When the fragmentation of adsorbed SiH3CH3 into adsorbed SiH2CH3 and one hydrogen adatom on the Si-terminated (111) face of C54 TiSi2 precovered with chlorine at an areal density of 10.3 atoms/nm² (1.36 nm² cell) is calculated with rev-vdW-DF2 (remark: the layer has a lower arrangement that the search missed; the barrier may be too high, as the path starts above the reactants' lowest state; the surface itself rearranges; counts from the reactant's rearranged layer; the top may be too high, as its layer is in a higher form than the reactant's; may include a further rebuilding of the surface), the length of the breaking Si-H bond in the transition state is 2.08 Å, the magnitude of the imaginary vibrational wavenumber at the saddle point, slab kept rigid is 729 cm^-1, the q_Bader(ads) at the TS is -0.20 e and the zero-point energy correction to the forward activation energy is -0.04 eV. When the reaction SiH2N(C(CH3)(NCH3))(CH3)* → SiHN(C(CH3)(NCH3))(CH3)* + H* on Co/Si-terminated CoSi2(110) is calculated with rev-vdW-DF2, the length of the breaking Si-H bond in the transition state is 2.25 Å, the magnitude of the imaginary vibrational wavenumber at the saddle point, slab kept rigid is 411 cm^-1, the q_Bader(ads) at the TS is -1.08 e and the zero-point energy correction to the forward activation energy is -0.06 eV. When SiHCl3* dissociating into SiCl3* and H* on Ru/Si-terminated RuSi (CsCl type) (110) precovered with 2.1 trimethylenemethane per square nanometre (0.97 nm² cell, tmm: trimethylenemethane) is calculated with rev-vdW-DF2 (remark: a lower path may have been missed), the length of the breaking Si-H bond in the transition state is 1.57 Å, the magnitude of the imaginary vibrational wavenumber at the saddle point, slab kept rigid is 78 cm^-1, the q_Bader(ads) at the TS is -0.10 e and the zero-point energy correction to the forward activation energy is -0.03 eV. When the reaction SiH4* → SiH3* + H* on Si-terminated NbSi2(10-12) precovered with 3.9 N(CH3)2 per nm² (1.53 nm² cell) is calculated with rev-vdW-DF2 (remark: the layer rearranges into a higher form than its reference, and a lower one may exist), the length of the breaking Si-H bond in the transition state is 1.98 Å, the magnitude of the imaginary vibrational wavenumber at the saddle point, slab kept rigid is 225 cm^-1, the q_Bader(ads) at the TS is -0.64 e and the zero-point energy correction to the forward activation energy is -0.03 eV.